We ran r2SCAN on orthorhombic Nb2Pd3Se8 in #55 and found that its formation energy is -0.73 eV atom⁻¹. We ran MACE-MPA-0 (machine-learned potential) on Pb6SSe3Te2 in P3m1 and found that its formation energy is -0.51 eV atom⁻¹. We ran PET-OMAD-S (machine-learned potential) on VW3Si4 in Pmm2 and found that its formation energy is -0.19 eV atom⁻¹. We ran PBEsol on PbCo2TiO6 in R3 and found that its formation energy is -1.57 eV atom⁻¹. When Ba2ZrSnO6 in P4/mmm is calculated with PBEsol, the formation energy is -2.87 eV atom⁻¹. We ran PET-MAD-S 1.6 (machine-learned potential) on trigonal CSi5 in #156 and found that its formation energy is 0.26 eV atom⁻¹. When monoclinic Pb2SSe2Zn in #8 is calculated with MACE-MPA-0 (machine-learned potential), the formation energy is -0.52 eV atom⁻¹. Measurements on Ag3PO4 (P-43n) find a formation enthalpy of -988.31 kJ/mol. When Ag3PO4 in P-43n is calculated with PBEsol (remark: doubtful: it includes the strain energy of another functional's geometry), the formation energy is -1.01 eV atom⁻¹.